We ran BLYP on a (10-10)-oriented SrIrRh2Ga4 surface in R-3m (6.1 Å film) and found that its theoretical bandgap energy is 0.00 eV.
When a (100)-oriented Pt4In surface in I4/m (6.3 Å film) is calculated with mBEEF, the work function Φ is 5.16 eV.
When a neutral H interstitial in AgSnSb in F-43m (24-atom cell, from the pure elements) is calculated with WC, the defect formation enthalpy ΔH_f is 0.90 eV.
When the (11-20) surface of Al4PAsSb2 in P3m1 (4.1 Å film) is calculated with HSE06, the E_surf is 0.50 J m-2.